Calculated properties

* MgAg4Bi (F-43m, no. 216): r²SCAN abs. cross section per particle volume (small sphere in water, 400–700 nm) 14 μm²/μm³, abs. cross section per particle volume (small sphere in water, 700–1350 nm) 4.9 μm²/μm³
* BaEuZn2O2Se2 (P3m1): r²SCAN absolute value of eQV_zz/h at the europium nucleus 424 MHz, highest pure quadrupole resonance frequency of europium 127 MHz
* BaPbP2O7 (Pnma, no. 62): r²SCAN shifted to the HSE06 gap direct absorption edge (α = 1 μm⁻¹) 6.36 eV, calculated offset of the absorption onset above the band gap 0.34 eV, direct absorption edge (α = 10 μm⁻¹) 6.51 eV, direct absorption coefficient at 589 nm 0.00 per μm, photovoltaic efficiency limit of a 0.5 μm film from direct optical transitions 0.0 %
* V5Cr4Ga (P4/mmm): r²SCAN calculated electronic band gap 0.0 eV
* Pt5Ag4 (I4/mmm, no. 139): r²SCAN Pt 5d electron count per atom (filled states) 9.1, barycentre of the filled part of the Pt 5d band referenced to the Fermi energy -2.64 eV, Ag 4d electron count per atom (filled states) 9.8, barycentre of the filled part of the Ag 4d band referenced to the Fermi energy -4.44 eV
* La2Au4Zn3Sn (P-4m2): r²SCAN C11 132 GPa, C12 55.6 GPa, C13 91.6 GPa, C33 117 GPa, C44 27.0 GPa, C66 17.3 GPa
* SrPbTe2 (R-3m, no. 166): r²SCAN+rVV10 energy offset between the first and second valence bands 0.35 eV
* CsAu3Te2 (P-3m1): r²SCAN+rVV10 Au–Te nearest-neighbor distance 2.60 Å, Cs–Te nearest-neighbor distance 3.92 Å
* In2GaBi2 (Ibam, no. 72): r²SCAN+rVV10 abs. cross section per particle volume (small sphere in water, 400–700 nm) 5.7 μm²/μm³, abs. cross section per particle volume (small sphere in water, 700–1350 nm) 1.5 μm²/μm³
* AgNb3Se6 (P6_3/mcm, no. 193): r²SCAN heat of formation -0.9 eV atom⁻¹
* Sr5Zn5Ga2 (C2/m, no. 12): r²SCAN atomic volume 28 Å3/atom
* KTl2AuO2 (Pnnm, no. 58): r²SCAN+rVV10 electron mass parallel to the b-axis 0.41 m_0, effective electron mass in the a direction 0.55 m_0, effective mass of electrons along the crystallographic c axis 1.1 m_0
* CoRuSe4 (P2_1/c, no. 14): r²SCAN NN Se–Se separation 2.42 Å, Co–Se nearest-neighbor distance 2.44 Å, Ru–Se nearest-neighbor distance 2.48 Å
* Sr2Rh3As4 (P4mm): r²SCAN L* (CIELAB colour) 75, a* (CIELAB colour) 1, colour coordinate b* 6, colour coordinate C* (CIELAB) 6
* Nb4RhPt3 (C2/m, no. 12): r²SCAN L* (CIELAB colour) 83, a* (CIELAB colour) -1, colour coordinate b* 4, colour coordinate C* (CIELAB) 4
* Ra2AsBr (R-3m, no. 166): r²SCAN+rVV10 average electron effective mass 0.46 m_0
* Ca2LaCu2Al7 (R-3m, no. 166): r²SCAN Al 3p electron count per atom (filled states) 2.5, barycentre of the filled part of the Al 3p band referenced to the Fermi energy -2.99 eV
* TlTiWO5F (Ima2, no. 46): r²SCAN Tl 6s electron count per atom (filled states) 1.9, band center ε_6s − E_VBM of occupied Tl states -2.32 eV, Tl 6p electron count per atom (filled states) 0.4, band center ε_6p − E_VBM of occupied Tl states -2.23 eV, Ti 3d electron count per atom (filled states) 1.9, band center ε_3d − E_VBM of occupied Ti states -3.09 eV
* MgZr2 (Cmcm): r²SCAN total magnetic moment per atom 0.0 μB/atom
* Ag4RhF7 (F-43m, no. 216): r²SCAN energy offset between the first and second valence bands 0.00 eV
* ZnMnP2O7 (P-1): r²SCAN+U calculated electronic band gap 3.9 eV
* Sc3TiCu2 (P4mm, no. 99): r²SCAN resistivity–mean free path product along the worst axis 55.4 ×10⁻¹⁶ Ω m², spin polarization of the current -25 %
* RhCu3 (Pm-3m, no. 221): r²SCAN reflectance at 450 nm 54 %, reflectance at 550 nm 60 %, reflectance at 633 nm 64 %, reflectance at 650 nm 65 %
* CaCo2AsN (Cmcm, no. 63): r²SCAN total magnetic moment per atom 0.0 μB/atom